Calculated properties

Calculations on an O atom (neighbours Ga at 1.86 Å (which has 4 O), Zn at 1.93 Å (4 O), Ga at 1.96 Å (5 O); 3.63 Å from the defect) at an O vacancy holding one H (charge -1; as H on metal; the missing O was bonded to 2 Ga and 1 Zn; nearest metals Ga at 1.2 Å, Ga at 1.7 Å, Zn at 2.7 Å, Ga at 3.5 Å and Zn at 3.6 Å) in amorphous Ga-Zn oxide (Ga:Zn = 1:1) with LAK ΔSCF on r2SCAN geometries (remark: not checked against measurements; a learned potential made the glass; metals trap two of the electrons; without the cell's charged background, about 0.2 eV higher per unit of positive charge) yield a core-level O 1s binding-energy shift (relative to its element's mean in the defect-free film) of -0.01 eV.
With HSE06, we obtain for Ge on C's site next to a vacancy of C in C (Fd-3m) (charge 0, spin 1, about D3d symmetry, nucleus: C with 4 C at 1.53 to 1.55 Å, 2.44 Å from the atom with the most spin, mean of 12 alike) a principal ¹³C hyperfine value (smallest in size) of 3.37 MHz, a principal ¹³C hyperfine value (middle in size) of 3.45 MHz, a principal ¹³C hyperfine value (largest in size) of 7.28 MHz and a core-polarization part of the isotropic ¹³C hyperfine coupling of -1.25 MHz.
Calculations on the H$_{i}$-Ca$_{Al}$ complex in α-Al$_2$O$_3$ (charge +1, spin 1/2, about C1 symmetry, nucleus: Al with 6 O at 1.79 to 2.24 Å, 2.24 Å from the atom with the most spin) with r2SCAN on HSE06 geometries (remark: the isotropic part lacks core polarization) yield an isotropic ²⁷Al hyperfine coupling a of -17.0 MHz and an axial ²⁷Al hyperfine coupling b (A∥ = a + 2b) of 0.38 MHz.
With HSE06 ΔSCF on r2SCAN+rVV10 geometries, we obtain for a Si atom (bonded to 2 H and 2 N, and to O of the surface) of intact adsorbed SiH2(NEt2)2 on bare, unpassivated ($\bar{1}$11) surface of the monoclinic polymorph of ZrO$_2$ (coverage 0.75 per nm²) (remark: its lab check passed, but had no case like this) a core-level Si 2p3/2 binding energy (from the vacuum level of the adsorbate-free surface, calibrated to one measured line) of 106.15 eV.
Calculations on Si–H bond cleavage in the silicon cluster model SiH(SiH$_3$)(OH)-H by HF$_2$⁻ in aqueous solution (3 further explicit waters, etchant at 1 mol/L, associative path) with ωB97M-V/C-PCM//B3LYP-D4 (remark: this method missed its lab check) yield a Gibbs energy barrier at 25 °C (largest rise from the reactants or any minimum reached first) of 57.8 kJ/mol and a log10 of the Eyring rate per bond in s⁻¹ (25 °C, 1 mol/L of etchant) of 2.7.
With r²SCAN, we obtain for Ta substitution for Al at the coincidence-lattice interface between RuAl(110) and O-terminated α-quartz SiO$_2$(0001) (substituting on the most compressed Al site, one solute atom per 1.26 nm², matched at 10:6 surface cells, rotated by 0°, SiO2 strained by 1.1% and -1%) (remark: not checked against measurements; an idealized interface, with no sites tried inside the SiO2; the partner has distorted; may not be fully relaxed; the host has moments that may be an artifact; the interface was relaxed in a higher electronic state) a segregation energy from a substitutional site in bulk RuAl (negative if bound) of 0.61 eV.
With r2SCAN+rVV10 with HSE06 band edges, we obtain for the point defect Pd$_{Al}$ in zinc-blende AlSb a zero phonon line (electron capture at charge 0) of 0.97 eV, a relaxation energy (electron capture at charge 0) of 0.17 eV, a mean phonon energy (electron capture at charge 0) of 24 meV, a lower bound on the Huang Rhys factor (electron capture at charge 0) of 6.9, a classical barrier to nonradiative capture (electron capture at charge 0) of 0.97 eV and an emission width at 300 K (electron capture at charge 0) of 0.23 eV.
Calculations on a surface Si atom (bonded to H and Si, and to 2 O of the adsorbate; 0.8 Å below the adsorbate-free surface's top heavy atom) beside reacted RuO4 (split into ORu (on Si) and 3 × O (on Si)) on (2×1)-reconstructed Si(100) surface with one Si–NH$_2$ and one Si–H per dimer, all Si–NH$_2$ on the same side of the row (coverage 0.85 per nm²) with r2SCAN ΔSCF on r2SCAN+rVV10 geometries (remark: its lab check passed, but had no case like this; other products may be lower) yield a core-level Si 2p3/2 binding energy (from the vacuum level of the adsorbate-free surface, calibrated to one measured line) of 104.97 eV, a core-level Si 2p3/2 binding-energy shift (relative to the substrate's own line) of 1.72 eV, an initial-state part of the Si 2p3/2 shift (relative to the substrate's own line) of 0.81 eV and a final-state (screening) part of the Si 2p3/2 shift (relative to the substrate's own line) of 0.91 eV.
Calculations on a C atom (in CH3; bonded to 3 H, and to Al of the surface) of reacted AlMe2(OiPr) (split into C4H10AlO (on Al and N) and CH3 (on Al)) on bare (10$\bar{1}$0) face of AlN (coverage 0.59 per nm²) with r2SCAN ΔSCF on r2SCAN+rVV10 geometries (remark: its lab check passed, but had no case like this; other products may be lower) yield a core-level C 1s binding energy (from the vacuum level of the adsorbate-free surface, calibrated to one measured line) of 287.69 eV.
With DD-r2SCAN, we obtain for the point defect N$_{O}$ in B1 MgO (net spin 1 μB at charge +2 and 2 μB at charge +1) (remark: one charge is never the lowest (negative U)) a mass-weighted displacement ΔQ between the charge states (+2/+1) of 4.81 amu^½ Å and a largest displacement of an atom between the charge states (+2/+1) of 0.77 Å.
Calculations on Na on Ga's site in wurtzite GaN (P63mc) (charge -2, C3v symmetry, local vibrational mode: the highest of 7, mostly of atoms other than the defect's Na, 2-fold degenerate) with r²SCAN (remark: may lie within the host's longitudinal optical band) yield a share of the mode's kinetic energy (on an N 2.19 Å from the defect's Na, the highest in share of 3 such) of 0.27, a share of the mode's kinetic energy (on an N 2.19 Å from the defect's Na, the 2nd highest in share of 3 such) of 0.26, a share of the mode's kinetic energy (on an N 2.19 Å from the defect's Na, the 3rd highest in share of 3 such) of 0.21 and a share of the mode's kinetic energy (on an N 2.20 Å from the defect's Na) of 0.04.
With r²SCAN, we obtain for interstitial H near the pseudomorphic Al$_{0.5}$Ga$_{0.5}$N/GaN(0001) interface (2.4 Å into the Al0.5Ga0.5N from interface 1, the Ga face, (0001), of GaN against Al0.5Ga0.5N, bonded to 1 N at charge +1, bonded to 1 Al + 2 Ga at charge -1) (remark: one site in one model; a metastable level in HSE06; the same calculation in HSE06 missed its lab check) a transition level above valence band of GaN (0/-1) of 1.34 eV.
Calculations on one Ne atom in glassy Sc$_2$O$_3$ (at one cell's bottleneck, centred 2.14 Å from the nearest atom of the undisturbed glass, closest contact Ne to Sc 2.31 Å) with r2SCAN on r2SCAN+rVV10 geometries (remark: not checked against measurements; a learned potential made the glass; bonds of the glass change; the gas only turns or shifts at the saddle) yield a barrier to permeation (highest point of the easiest path through the glass, relative to the free gas) of 2.72 eV and a barrier to diffusion (highest point of the easiest path through the glass, relative to the lowest site) of 1.50 eV.
Calculations on (001)-oriented polar orthorhombic ZrO$_2$ (space group Pca2_1) between short-circuited carbon-terminated TaC(111) electrodes (8 cation planes thick, rock-salt TaC strained to fit the film, abrupt single-domain model, polarization counted from cubic fluorite) with r2SCAN+rVV10 (remark: the same calculation in HSE06 missed its lab check; an electrode reconstructed) yield an electron barrier (interface that the polarization points toward) of 2.27 eV and a hole barrier (interface that the polarization points toward) of 2.19 eV.
Calculations on the N$_{O}$-N$_{O}$ complex in zircon-type ZrSiO$_4$ (charge -1, spin 1/2, about C1 symmetry, nucleus: N with 1 Si at 1.71 Å and 2 Zr at 2.16 to 2.26 Å, part of the defect and with the most spin) with DD-PBE0 on HSE06 geometries (remark: this charge is never the stable one) yield an isotropic ¹⁴N hyperfine coupling a of 22.1 MHz, an axial ¹⁴N hyperfine coupling b (A∥ = a + 2b) of 35.7 MHz, a quadrupole coupling eQVzz/h of ¹⁴N of 5.51 MHz and a net spin on the atom (in its Voronoi cell) of 0.788 electrons.
Calculations on cubic BN (F-43m) with Se on 3.12% of the N sites (2.7×10²¹ cm⁻³) (periodic array of neutral dopants, at the undoped r2SCAN lattice, no spin-orbit coupling) with LAK on r2SCAN geometries (remark: the same calculation in HSE06 missed its lab check; the Fermi level is uncertain) yield a Fermi level above the valence band edge of 5.706 eV.
With r²SCAN, we obtain for an O atom (bonded to 2 Ga and 1 Zn; 2.34 Å from the defect) at an O vacancy (charge +2; the missing O was bonded to 3 Ga; nearest metals Ga at 2.1 Å, Ga at 2.1 Å, Ga at 2.6 Å, Ga at 2.8 Å and Zn at 2.9 Å) in amorphous ternary oxide containing gallium and zinc in a mole ratio of 2 to 1 (remark: not checked against measurements; a learned potential made the glass; without the cell's charged background, about 0.2 eV higher per unit of positive charge; with the core hole its sign may differ) an initial-state O 1s binding-energy shift (relative to its element's mean in the defect-free film) of 0.48 eV and an initial-state O 1s binding-energy shift (relative to the same atom without the defect) of 0.61 eV.
Calculations on a Zn atom (bonded to 5 O; 3.43 Å from the defect) at an O vacancy (charge +2; the missing O was bonded to 3 In; nearest metals In at 1.9 Å, In at 2.2 Å, In at 2.5 Å, In at 3.0 Å and In at 3.2 Å) in amorphous ternary oxide containing indium and zinc in a mole ratio of 2 to 1 with LAK on r2SCAN geometries (remark: such values missed their lab check; a learned potential made the glass) yield a quadrupole coupling C_Q of ⁶⁷Zn of 27.0 MHz.
With PBEsol, we obtain for N at the Σ5 (001) twist grain boundary in fcc Rh (one solute atom per 0.72 nm²) (remark: only its sign in r2SCAN was checked against measurements) a Rice-Wang change in the work of separation per solute atom (negative if embrittling) (solute left where the cleavage finds it) of -0.70 eV.
Calculations on the removal of one surface atom as SiCl4(g) on 4H-SiC(0001) (top Si atoms each bonded to one H) after replacing 6.1 H/nm² with Cl (0.98 nm² cell) with HSE06//r2SCAN+rVV10 (remark: not checked against measurements; an upper bound; on the hexagonally stacked one of this polytype's two terraces) yield a removal energy (at the easiest site found, with any ligands taken from the surface) of 8.38 eV.
With harmonic transition-state theory on optB88-vdW//rev-vdW-DF2, we obtain for the SiH$_3$N(CH$_3$)$_2$* → N(CH$_3$)$_2$* + SiH$_3$* step on a mixed Co/Si-terminated CoSi(100) slab carrying 4.3 co-adsorbed PF$_3$ per nm² (1.17 nm² cell) (remark: the same calculation in rev-vdW-DF2 missed its lab check on clean surfaces' barriers; only an estimate, as no saddle converged; may be too fast, as any rise to the separated fragments isn't counted) a log10 of the reaction probability per collision from the gas (300 °C, if the layer doesn't block it) of -15.4.
Calculations on a surface Ti atom (bonded to 5 O and H; 1.7 Å below the adsorbate-free surface's top heavy atom) beside intact adsorbed trisilylamine on hydroxylated anatase TiO$_2$(001) surface (4.7 terminal OH/nm²) (coverage 0.78 per nm²) with r2SCAN+rVV10 (remark: the real surface's full reconstruction is left out) yield a shortest bond length Ti-O of 1.89 Å, a longest bond length Ti-O of 1.95 Å and a bond length Ti-H of 1.93 Å.
Calculations on ZrCl$_4$ adsorption on the pristine WC(0001) slab with W termination (coverage 1.14 per nm², intact) with r2SCAN+rVV10 (remark: partly dissociated, with a bond stretched by over 18%; at best metastable, as a reacted form is lower in r2SCAN+rVV10) yield a shortest bond from adsorbate Zr to surface W of 2.83 Å, a shortest bond from adsorbate Cl to surface W of 2.56 Å and a largest change in Zr-Cl bond length on adsorption of 0.503 Å.
Calculations on one oxygen atom introduced into the amorphous Cu$_{50}$Ta$_{50}$ structure (in one cell, at the highest saddle of the easiest endless path, with nearby atoms Cu 1.93, Ta 2.01, Ta 2.06, Ta 2.36 Å away, without zero-point energy) with r²SCAN (remark: not checked against measurements; for H in metallic glasses such barriers are mostly above the measured ones; a learned potential made the glass) yield an activation energy of permeation (per atom, from triplet O2 gas) of -2.12 eV and an activation energy of diffusion of 2.04 eV.
Calculations on an In atom (bonded to 6 O; 3.63 Å from the defect) at two interstitial H from a split H2 (charge 0; as one H on metal and a hydroxyl; the metals nearest to either H are Zn at 1.6 Å, Zn at 2.4 Å, Zn at 2.4 Å, Zn at 2.5 Å and In at 2.6 Å) in amorphous In-Zn oxide (In:Zn = 1:2) with r²SCAN (remark: such values missed their lab check, which had only other elements; a learned potential made the glass) yield a quadrupole coupling C_Q of ¹¹⁵In of 200 MHz and a field-gradient asymmetry η of 0.39.
Calculations on F on O's site next to F on O's site in alpha-quartz GeO2 (P3121) (charge +1, spin 1/2, about C1 symmetry, nucleus: Ge with 4 O at 1.73 to 1.74 Å, 3.39 Å from the atom with the most spin) with HSE06 (remark: this charge is never the stable one; the isotropic part lacks core polarization) yield a principal ⁷³Ge hyperfine value (smallest in size) of -28.8 MHz, a principal ⁷³Ge hyperfine value (middle in size) of -28.9 MHz and a principal ⁷³Ge hyperfine value (largest in size) of -33.7 MHz.
Calculations on Co (P63/mmc) (in tension along [10-11], other stresses relaxed) with PBEsol yield a distance between the Co-Co neighbours that the load stretches most (at 8.1% tensile strain) of 2.710 Å, a distance between the Co-Co neighbours that the load stretches most (at 8.8% tensile strain) of 3.011 Å and a distance between the Co-Co neighbours that the load stretches most (at 10% tensile strain) of 3.123 Å.
Calculations on V,N-codoped t-ZrO$_2$ (P42/nmc) with 3.12% V on the cation sublattice and 1.56% N on the anion sublattice (stress-free, one quasi-random Zr31VO63N cell) with r2SCAN+rVV10 yield an effective coordination number of V of 3.9, a mean bond length of V of 1.776 Å, an effective coordination number of Zr of 6.6, a mean bond length of Zr of 2.152 Å, an effective coordination number of O of 3.2 and a mean bond length of O of 2.137 Å.
With r2SCAN molecular dynamics, we obtain for a recoiling P atom in InP (F-43m) (bonded to 4 In, 144-atom cell at 0 K, kicked along [0.17 -1 0.01], 48° from pointing at a bonded neighbour, on a line that passes 1.7 Å from the In atom 4.6 Å ahead, one trajectory after a recoil of 15.7 eV) a potential energy over the perfect crystal's (at 38.35 fs) of 8.38 eV, a potential energy over the perfect crystal's (at 59 fs) of 8.84 eV, a potential energy over the perfect crystal's (at 86.68 fs) of 9.81 eV, a potential energy over the perfect crystal's (at 129.85 fs) of 11.92 eV, a potential energy over the perfect crystal's (at 193.33 fs) of 12.16 eV and a potential energy over the perfect crystal's (at 291.57 fs) of 10.00 eV.
With r2SCAN+rVV10, we obtain for an O vacancy near the interface of SiO2 on the polar faces of Al0.25Ga0.75N (5.9 Å into the amorphous SiO2 from interface 1, the metal face, (0001), of Al0.25Ga0.75N against SiO2, total charge 0, reaction: among the atoms of Si-Si + H2, a step that breaks H-H and forms Si-H and Si-H) (remark: one path at one site in one model; may include a change elsewhere in the stack; not checked against measurements) an energy of the final state relative to the neutral site alone and H2 in the gas of -2.73 eV.
With r2SCAN+rVV10, we obtain for In_4 adsorbed on TMS-functionalized α-cristobalite SiO$_2$(101) (2.4 O-TMS and 2.4 OH groups per nm²) (lowest flat-lying form) (remark: the flat form isn't level) a shortest In-In distance within the cluster of 2.88 Å, a shortest distance to a surface H atom of 3.08 Å, a net Bader charge on the cluster of 0.10 e, a net Hirshfeld spin moment on the cluster of 1.8 μB and an adhesion energy against the free cluster frozen in this shape (positive if bound) of 0.42 eV.
With r2SCAN with a full core hole, we obtain for an O atom (neighbours Ga at 1.81 Å (which has 4 O), Zn at 1.90 Å (4 O), Zn at 1.95 Å (5 O)) in amorphous ternary oxide containing gallium and zinc in a mole ratio of 1 to 2 (defect-free, quenched sample 2, 1 eV broadening, energy scale calibrated to ZnO's measured peak) (remark: not checked against measurements; a learned potential made the glass) a peak cross-section of the O K-edge absorption (1st of 2 peaks) of 1.06 Mb and a peak cross-section of the O K-edge absorption (2nd of 2 peaks) of 0.88 Mb.